DFT results

compound  symmetry  system  functional  remark  result
sapphire (aluminum(III) oxide)  -  vacancy–Cl defect pair (V_Al–Cl_O), charge +1, spin 1/2, about C1 symmetry, nucleus: Al with 6 O at 1.80 to 1.98 Å, 1.92 Å from the atom with the most spin  r2SCAN on HSE06 geometries  the ground state is unsure; the sign means little, as η is near 1  quadrupole coupling eQVzz/h of ²⁷Al 5.50 MHz
HfCd  P4/nmm, #129  at the r2SCAN equilibrium geometry  LAK + Boltzmann transport with a constant mean free path  the same calculation in r2SCAN missed its lab check; a component's sign depends on the scattering that is assumed  ordinary weak-field Hall coefficient at 295 K (negative if electron-like) (field along a) 5.84 ×10⁻¹⁰ m³/C; ordinary weak-field Hall coefficient at 295 K (negative if electron-like) (field along c) -2.00 ×10⁻¹⁰ m³/C; ordinary weak-field Hall coefficient at 295 K (negative if electron-like) (averaged over directions) 3.23 ×10⁻¹⁰ m³/C